First-principles data

DFT (PBEsol) run on TaLaBa2O6 (R-3), +1.2% biaxial strain parallel to (10-10) finished: lowest zone-center optical phonon frequency (negative if imaginary) = 65.98 cm-1
r2SCAN meta-GGA run on HfLi2Na2O4 (C2/m) finished: average electron effective mass = 0.59 m0
MS0 run on La2SbTe (P4/mmm) finished: formation energy = -1.55 eV/atom
DFT (PBEsol) run on HfNi4Au (F-43m) finished: ν_H = 0.298, polycrystalline longitudinal sound velocity = 5.124 km/s, S-wave velocity of the polycrystalline material = 2.748 km/s, θ_D from the mean sound velocity = 392.0 K